Calculated properties

Within r²SCAN, 10^19.75 cm⁻³ Ga-doped Si after growth at 1200 °C in 10^−1 bar of hydrogen followed by an anneal at 300 °C (remark: in holes, at the solubility limit) is found to have a log10 of the doping limit per cm³ of 20.51.